Calculated properties

- monoclinic hafnium dioxide [#14], Ba substitutional on Hf paired with a S substitutional on O, charge -2, on the O site with 3 Hf at 2.04 to 2.14 Å, atom: Ba with 6 O at 2.37 to 2.67 Å and 1 S at 2.87 Å, part of the defect: PBEsol ΔSCF on r2SCAN geometries (remark: such values missed their lab check, which had only other elements) core-level Ba 3d binding-energy shift (relative to Ba on Hf's site at charge -2) 0.07 eV